According to r²SCAN shifted to the HSE06 gap, NaAgTcF6 [#163] has a refractive index perpendicular to the c axis at 589 nm of 1.62 and a refractive index at 589 nm for light polarized along c of 1.61.
According to r²SCAN+rVV10 shifted to the HSE06 gap, Ca2GeSe3 [Immm] has a refractive index for 589 nm light polarised parallel to the a-axis of 3.11, a b-axis refractive index at 589 nm of 5.82 and a refractive index at 589 nm for light polarized along c of 3.05.
At the r²SCAN shifted to the HSE06 gap level, Gd(OH)Se [P21/m] shows a refractive index at 589 nm normal to the ab plane of 2.18, a b-axis refractive index at 589 nm of 2.21 and a refractive index for 589 nm light polarised parallel to the a-axis of 2.45.
According to r²SCAN shifted to the HSE06 gap, Eu3Zn2Sb3O14 [#166] has a refractive index perpendicular to the c axis at 589 nm of 2.01 and a refractive index at 589 nm for light polarized along c of 2.00.
At the r²SCAN+rVV10 shifted to the HSE06 gap level, KCrP2SeS6 [#5] shows a refractive index at 589 nm normal to the ab plane of 2.29, a b-axis refractive index at 589 nm of 2.51 and a refractive index for 589 nm light polarised parallel to the a-axis of 2.58.
At the r²SCAN shifted to the HSE06 gap level, Ca3CuRhO6 [C2/c] shows a principal index of refraction at λ = 589 nm with vibration direction 44° from c of 1.35, a b-axis refractive index at 589 nm of 1.26 and a 589 nm refractive index along an indicatrix axis inclined at 44° to a of 1.97.
According to r²SCAN+rVV10 shifted to the HSE06 gap, C14H12N2O3 [#9] has a 589 nm refractive index along an indicatrix axis inclined at 21° to a of 1.58, a b-axis refractive index at 589 nm of 2.03 and a principal index of refraction at λ = 589 nm with vibration direction 23° from c of 2.99.
At the r²SCAN shifted to the HSE06 gap level, InNbF6 [#166] shows a refractive index perpendicular to the c axis at 589 nm of 1.73 and a refractive index at 589 nm for light polarized along c of 1.77.
At the r²SCAN shifted to the HSE06 gap level, Rb4HfO4 [#2] shows an index of refraction at 9° to the b-axis for a wavelength of 589 nm of 1.69, a principal index of refraction at λ = 589 nm with vibration direction 21° from c of 1.70 and a 589 nm refractive index along an indicatrix axis inclined at 24° to a of 1.70.
At the r²SCAN+rVV10 shifted to the HSE06 gap level, C30H22N6 [#2] shows a 589 nm refractive index along an indicatrix axis inclined at 14° to a of 1.64, a RI (λ = 589 nm, close to the ac-plane normal) of 1.94 and a principal index of refraction at λ = 589 nm with vibration direction 27° from c of 2.04.
According to r²SCAN+rVV10 shifted to the HSE06 gap, Ba2YAlSe5 [#2] has a principal refractive index at 589 nm (axis close to the bc-plane normal) of 2.44, a principal index of refraction at λ = 589 nm with vibration direction 16° from c of 2.46 and a b-axis refractive index at 589 nm of 2.50.
According to r²SCAN shifted to the HSE06 gap, Sr3EuZr4O12 [#6] has a b-axis refractive index at 589 nm of 2.29, a 589 nm refractive index along an indicatrix axis inclined at 10° to a of 2.29 and a principal index of refraction at λ = 589 nm with vibration direction 10° from c of 2.35.
At the r²SCAN shifted to the HSE06 gap level, Eu2H2BrCl [#99] shows a refractive index perpendicular to the c axis at 589 nm of 2.17 and a refractive index at 589 nm for light polarized along c of 2.09.
At the r²SCAN+rVV10 shifted to the HSE06 gap level, Nb3TeI4Cl3 [#156] shows a refractive index perpendicular to the c axis at 589 nm of 3.04 and a refractive index at 589 nm for light polarized along c of 2.90.
At the r²SCAN shifted to the HSE06 gap level, Ba3Gd4O9 [#146] shows a refractive index perpendicular to the c axis at 589 nm of 1.99 and a refractive index at 589 nm for light polarized along c of 2.01.
At the r²SCAN+U+rVV10 shifted to the HSE06 gap level, TlSn2VCl8 [P-1] shows a 589 nm refractive index along an indicatrix axis inclined at 40° to a of 2.04, a principal index of refraction at λ = 589 nm with vibration direction 34° from c of 2.12 and an index of refraction at 42° to the b-axis for a wavelength of 589 nm of 2.17.
At the r²SCAN shifted to the HSE06 gap level, TlIr(PO4)2 [#12] shows a b-axis refractive index at 589 nm of 1.21, a principal refractive index at 589 nm (axis close to the bc-plane normal) of 1.83 and a principal index of refraction at λ = 589 nm with vibration direction 5° from c of 2.75.
At the r²SCAN+rVV10 shifted to the HSE06 gap level, MoO(AsF6)F3 [#14] shows a b-axis refractive index at 589 nm of 1.58, a principal index of refraction at λ = 589 nm with vibration direction 8° from c of 1.59 and a principal refractive index at 589 nm (axis close to the bc-plane normal) of 1.64.
At the r²SCAN shifted to the HSE06 gap level, Ba2CrH7 [C2/c] shows a principal index of refraction at λ = 589 nm with vibration direction 12° from c of 1.97, a b-axis refractive index at 589 nm of 1.97 and a 589 nm refractive index along an indicatrix axis inclined at 12° to a of 2.00.
According to r²SCAN shifted to the HSE06 gap, RbPaPuO6 [#74] has a refractive index for 589 nm light polarised parallel to the a-axis of 2.23, a b-axis refractive index at 589 nm of 2.07 and a refractive index at 589 nm for light polarized along c of 2.13.
At the r²SCAN+rVV10 shifted to the HSE06 gap level, AuS2Br2 [#2] shows a principal index of refraction at λ = 589 nm with vibration direction 40° from c of 1.44, a 589 nm refractive index along an indicatrix axis inclined at 52° to a of 2.06 and a 589 nm refractive index along an indicatrix axis inclined at 49° to a of 2.71.
In the lab, MgFe2O4 (magnesioferrite, Fd-3m) shows a refractive index of 2.39 (at 589 nm). According to r²SCAN+U shifted to the HSE06 gap, inverse spinel magnesium ferrite [#91] has a refractive index perpendicular to the c axis at 589 nm of 2.20 and a refractive index at 589 nm for light polarized along c of 2.19.
According to r²SCAN shifted to the HSE06 gap, Na2Tl3RhF9 [#164] has a refractive index perpendicular to the c axis at 589 nm of 1.52 and a refractive index at 589 nm for light polarized along c of 1.62.
According to r²SCAN+rVV10 shifted to the HSE06 gap, Na5BiSe4 [Immm] has a refractive index for 589 nm light polarised parallel to the a-axis of 2.94, a b-axis refractive index at 589 nm of 3.15 and a refractive index at 589 nm for light polarized along c of 2.80.
According to r²SCAN shifted to the HSE06 gap, CoSbP [#61] has a refractive index for 589 nm light polarised parallel to the a-axis of 5.31, a b-axis refractive index at 589 nm of 5.29 and a refractive index at 589 nm for light polarized along c of 6.11.
At the r²SCAN+rVV10 shifted to the HSE06 gap level, C4H5N3S [P-1] shows a 589 nm index of refraction with vibration direction nearly normal to (001) of 1.57, a 589 nm refractive index along an indicatrix axis inclined at 18° to a of 1.79 and an index of refraction at 26° to the b-axis for a wavelength of 589 nm of 2.12.
According to r²SCAN shifted to the HSE06 gap, CaCuScTeSe2 [#63] has a refractive index for 589 nm light polarised parallel to the a-axis of 3.33, a b-axis refractive index at 589 nm of 3.14 and a refractive index at 589 nm for light polarized along c of 3.94.
According to r²SCAN+rVV10 shifted to the HSE06 gap, Cs3PdBr5 [P4/mbm] has a refractive index perpendicular to the c axis at 589 nm of 1.84 and a refractive index at 589 nm for light polarized along c of 1.94.
According to r²SCAN+U+rVV10 shifted to the HSE06 gap, Ta2VF12 [P-1] has a 589 nm refractive index along an indicatrix axis inclined at 40° to a of 1.63, a principal index of refraction at λ = 589 nm with vibration direction 29° from c of 1.66 and an index of refraction at 23° to the b-axis for a wavelength of 589 nm of 1.67.
At the r²SCAN+U shifted to the HSE06 gap level, RaU(PO4)2 [C2/c] shows a refractive index for 589 nm light polarised parallel to the a-axis of 1.78, a refractive index at 589 nm normal to the ab plane of 1.80 and a b-axis refractive index at 589 nm of 1.81.
According to r²SCAN+rVV10 shifted to the HSE06 gap, Ti(HAsO4)2·H2O [#14] has a 589 nm index of refraction with vibration direction nearly normal to (001) of 1.79, a 589 nm refractive index along an indicatrix axis inclined at 3° to a of 1.85 and a b-axis refractive index at 589 nm of 1.86.
According to r²SCAN+rVV10 shifted to the HSE06 gap, NaBa2AcSe4 [#10] has a 589 nm refractive index along an indicatrix axis inclined at 41° to a of 2.36, a b-axis refractive index at 589 nm of 2.38 and a principal index of refraction at λ = 589 nm with vibration direction 22° from c of 2.42.